DFT results

CdNiF6 in R-3 was studied in r2SCAN+rVV10, where its net spin moment equals 0.0 μ_B/atom.
orthorhombic TiH in Cccm was studied in DFT-r2SCAN (remark: the magnetic order is undecided), where its net spin moment equals 0.1 μ_B/atom.
rhombohedral AlTiN2 in R-3m was studied in DFT-PBE, where its net spin moment equals 0.0 μ_B/atom.
monoclinic Ba2MnFeO6 in Cc was studied in r2SCAN+U, where its net spin moment equals 0.0 μ_B/atom.
Within DFT-PBE, hexagonal SmIr2B in P6_222 (remark: 4f moments left out) is found to have a net spin moment of 0.0 μ_B/atom.
tetragonal Pb2Th3O8 in I4/mmm was studied in DFT-r2SCAN, where its net spin moment equals 0.0 μ_B/atom.
triclinic V2F9 in P1 was studied in r2SCAN+U, where its net spin moment equals 0.1 μ_B/atom.
rhombohedral Ag3VO4 in R3m was studied in DFT-r2SCAN, where its net spin moment equals 0.0 μ_B/atom.
KNa3Cl4 in Pm-3m was studied in r2SCAN0, where its net spin moment equals 0.0 μ_B/atom.
Within DFT-HSE06, cubic Li2Be2O3 in I2_13 is found to have a net spin moment of 0.0 μ_B/atom.
Within DFT-r2SCAN, tetragonal Cs3Li2In3Br12 in P-4m2 is found to have a net spin moment of 0.0 μ_B/atom.
Within DFT-PBE, hexagonal SrAu2Al3 in P6/mmm is found to have a net spin moment of 0.0 μ_B/atom.
Within DFT-r2SCAN, trigonal ScBe2C2 in P-3m1 is found to have a net spin moment of 0.0 μ_B/atom.
orthorhombic Rb5Au4S8Cl in Pmmm was studied in DFT-r2SCAN, where its net spin moment equals 0.0 μ_B/atom.
orthorhombic MnFeS2 in Pna2_1 was studied in DFT-r2SCAN, where its net spin moment equals 0.2 μ_B/atom.
monoclinic BiAuF6 in C2/c was studied in DFT-r2SCAN, where its net spin moment equals 0.0 μ_B/atom.
rhombohedral CaCO3 in R32 was studied in optB86b-vdW, where its net spin moment equals 0.0 μ_B/atom.
cubic KAgF2 in Fd-3m was studied in r2SCAN+rVV10, where its net spin moment equals 0.0 μ_B/atom.
Within DFT-HSE06, monoclinic Sr9P5N12 in C2/m is found to have a net spin moment of 0.0 μ_B/atom.
Within DFT-PBE, orthorhombic Ba3Au2As2 in Immm is found to have a net spin moment of 0.0 μ_B/atom.
Within DFT-HSE06, Ag2SrSnS4 in I222 is found to have a net spin moment of 0.0 μ_B/atom.
triclinic LiNi(PO4)F in P-1 was studied in DFT-r2SCAN, where its net spin moment equals 0.0 μ_B/atom.
Within r2SCAN+rVV10, Cs2BeHBr3 in P21/c is found to have a net spin moment of 0.0 μ_B/atom.
tetragonal YMn4Th3N8 in P4/mmm was studied in DFT-r2SCAN, where its net spin moment equals 0.0 μ_B/atom.